Formula, Symmetry, Functional, Remark, E_f [eV atom⁻¹]
Cd3S2Se, C2/c, DFT (PBEsol), -, -0.51
orthorhombic Y₂MoO₆, #68, r2SCAN meta-GGA, doubtful: it includes the strain energy of another functional's geometry, -3.24